First-principles data

Compound; Symmetry; System; Method; Remark; Result
MnCo2; Fd-3m; -; MVS; -; "density of states N(E) averaged over approximately E_F ± 0.4 eV 0.775 states/eV per atom; electron spin polarization in an energy window around E_F -64.25 %; maximum local spin moment 3.627 μ_B"
Nb2CrFeRu2; No. 12; -; SCAN+rVV10; doubtful; "density of states N(E) averaged over approximately E_F ± 0.4 eV 0.942 states/eV per atom; electron spin polarization in an energy window around E_F -11.62 %; maximum local spin moment 2.356 μ_B"
In3SbS6 (010); No. 11; film 3.8 angstroms in thickness; DFT-LDA; doubtful: it includes the strain energy of another functional's geometry; surface energy per unit area 0.47 J m-2
TiCu2Al; No. 99; -; r2SCAN+D3(BJ); -; density of states N(E) averaged over approximately E_F ± 0.4 eV 0.415 states/eV per atom
W2NiP3; C2/m; (100) surface, 6.1 Å film; r2SCAN meta-GGA; -; density of states N(E) averaged over approximately E_F ± 0.2 eV 0.733 states/eV per atom
IrCo6; No. 187; Mn substitutional on Ir, 25% Mn substitution; DFT (PBEsol); doubtful; "density of states N(E) averaged over approximately E_F ± 0.4 eV 1.107 states/eV per atom; electron spin polarization in an energy window around E_F -24.28 %; total spin magnetic moment of the cell 36.7 μ_B; maximum local spin moment 1.669 μ_B"
Mg4Ga2N (110); No. 141; film 6.0 angstroms in thickness; r2SCAN meta-GGA; -; "nearest-neighbor distance averaged over all atoms 2.150 Å; geometric slab thickness excluding atomic radii 5.272 Å; shortest nearest-neighbor distance 1.952 Å"
BaPbHgO2Br2; No. 8; -; MACE-MPA-0+D3(BJ) (machine-learned potential); -; V/N 25.2 A^3/atom
In4GaP4As; No. 119; neutral antisite As on the In sublattice (next to 4 P), supercell size: 30 atoms; GW (G0W0@PBEsol); -; "theoretical widest DOS gap near the Fermi level E_F 0.524 eV; theoretical energy of the lowest unoccupied state relative to the highest occupied state 0.524 eV"
In8P7As; No. 47; Ru substitutional on In (site 1 of 4), site fraction 1/16; HSE06 hybrid DFT; -; energy of substitution -0.25 eV
Fe2PtPdNi2; P4/mmm; (110) surface, 3.7 Å film; r2SCAN meta-GGA; -; "density of states N(E) averaged over approximately E_F ± 0.2 eV 0.921 states/eV per atom; maximum local spin moment 3.317 μ_B"
MgGaAlSe2Te2; P1; -; r2SCAN+D3(BJ)+SOC; -; "theoretical widest DOS gap near the Fermi level E_F 2.138 eV; theoretical energy of the lowest unoccupied state relative to the highest occupied state 2.138 eV"
Pd5Au (010); No. 12; film 4.1 angstroms in thickness; r2SCAN meta-GGA; -; surface energy per unit area 1.76 J m-2
TaRh2Ni (100); No. 139; film 5.8 angstroms in thickness; DFT (PBEsol); -; density of states N(E) averaged over approximately E_F ± 0.2 eV 0.908 states/eV per atom
Au14ZnIn; No. 123; Ag substitutional on Au (site 2 of 5), site fraction 1/28; r2SCAN meta-GGA; -; energy of substitution -0.23 eV
delafossite PdCoO2; -; Fe substitutional on Pd, site fraction 1/7; r2SCAN+rVV10; doubtful: the run may have ended in a false, metastable or unconverged electronic or spin state; "density of states N(E) averaged over approximately E_F ± 0.4 eV 0.198 states/eV per atom; electron spin polarization in an energy window around E_F -12.73 %; total spin magnetic moment of the cell 3.581 μ_B; maximum local spin moment 3.386 μ_B"
Ti4GaN2; Cmcm; -; DFT (PBEsol); -; density of states N(E) averaged over approximately E_F ± 0.4 eV 0.457 states/eV per atom
Ru2Cl5I; No. 38; -; r2SCAN+D3(BJ); -; density of states N(E) averaged over approximately E_F ± 0.4 eV 0.680 states/eV per atom
Rh4AlGa3Ge2; No. 8; -; DFT (PBEsol); -; V/N 15.4 A^3/atom
LaRuSn; No. 12; -; DFT (PBEsol); -; θ_D from the mean sound velocity 246.4 K
MoAs; P-6m2; (11-20) surface, 8.3 Å film; DFT (PBEsol); -; surface energy per unit area 2.12 J m-2
Ti5Si (100); No. 65; film 9.8 angstroms in thickness; DFT-LDA; doubtful: it includes the strain energy of another functional's geometry; surface energy per unit area 1.98 J m-2
Ga3Al3NAs5; Pm; neutral Ga-on-Al antisite (next to 1 N), 24-atom cell, from the pure elements; HSE06 hybrid DFT; doubtful: it includes the strain energy of another functional's geometry; formation energy E_f 0.69 eV
CaAu6Zn6; No. 12; Ga substitutional on Zn (site 2 of 2), site fraction 1/12; r2SCAN meta-GGA; -; energy of substitution 0.20 eV